First-principles data

Experiment gives MgTiO3 (R-3) a band gap of 3.7 eV (298 K). Calculations on geikielite (MgTiO3) [R-3] (start: r²SCAN) with G0W0 from r2SCAN yield a minimum direct G0W0 band gap (r2SCAN starting point) of 5.93 eV and an offset of the smallest direct gap above the band gap in G0W0 starting from r2SCAN of 0.02 eV. As measured, MgSe (zincblende, F-43m) has a band gap of 4.0 eV. With G0W0 from r2SCAN, we obtain for wurtzite MgSe (start: r²SCAN) a minimum direct G0W0 band gap (r2SCAN starting point) of 4.61 eV and an offset of the smallest direct gap above the band gap in G0W0 starting from r2SCAN of 0.00 eV.